DFT results

With r2SCAN+rVV10, we obtain for initially bare Si0.5Ge0.5(100), with buckled dimers (p(2×2)), after adsorbing 3.3 HF per nm² (1.23 nm² cell) (remark: from a provisional projection; one random arrangement of the alloy) a mean H-Ge ICOHP for added H bonded to 1 Ge of -6.11 eV and an avg. H-Ge bond order from ICOBI, added H on 1 Ge of 0.94.